Simulation summary

Within PBEsol, the triclinic gold germanide Au3Ge2(010) surface in P-1, #2 (15.8 Å film) is found to have an average nearest-neighbor distance of 2.581 Å, a slab thickness between the outermost nuclei of 14.30 Å and a min. internuclear distance of 2.520 Å.